DFT-r2SCAN gives CsCaWReO8 (P2/c) a shear modulus of 16 GPa and a Young's modulus of elasticity of 42 GPa. r²SCAN+rVV10 predicts that Cd₂ZnAsI₃ (Pm) has a shear modulus of 8 GPa and a Young's modulus of elasticity of 22 GPa. DFT-r2SCAN gives RuVO₄ (P2₁) a shear modulus of 99 GPa and a Young's modulus of elasticity of 260 GPa. DFT-r2SCAN gives Cs₄Ti₃SiB₄O₁₆ (I4̄2m) a shear modulus of 62 GPa and a Young's modulus of elasticity of 161 GPa. r²SCAN+rVV10 predicts that AlSiTe (R-3m) has a shear modulus of 22 GPa and a Young's modulus of elasticity of 55 GPa. DFT-r2SCAN gives InS (Pnnm) a shear modulus of 19 GPa and a Young's modulus of elasticity of 47 GPa. DFT-r2SCAN gives BeAlSiO3N (P21/m) a shear modulus of 92 GPa and a Young's modulus of elasticity of 238 GPa. DFT-r2SCAN predicts that Ca2Al3C4 (C2/m) has a shear modulus of 88 GPa and a Young's modulus of elasticity of 209 GPa. DFT-r2SCAN gives TiV₁₀RuSi₄ (I4̄2m) a shear modulus of 103 GPa and a Young's modulus of elasticity of 265 GPa. DFT-r2SCAN predicts that BaSr2Nb4O8Te (P21/m) has a shear modulus of 53 GPa and a Young's modulus of elasticity of 139 GPa. r²SCAN+rVV10 gives Cd4SiAs4 (I41/amd) a shear modulus of 16 GPa and a Young's modulus of elasticity of 43 GPa. r²SCAN+U gives FeVO₄-II a shear modulus of 57 GPa and a Young's modulus of elasticity of 143 GPa. r²SCAN+rVV10 gives Rb₃BaBi₄O₁₂ (P4/mmm) a shear modulus of 83 GPa and a Young's modulus of elasticity of 203 GPa. r²SCAN+rVV10 gives InGa₂P₃ (Imm2) a shear modulus of 48 GPa and a Young's modulus of elasticity of 120 GPa. r²SCAN+rVV10 gives Ba₉Cd₄Sb₈Te (Imm2) a shear modulus of 16 GPa and a Young's modulus of elasticity of 41 GPa. DFT-r2SCAN predicts that ReAl₂Si (P4₂/mnm) has a shear modulus of 80 GPa and a Young's modulus of elasticity of 202 GPa.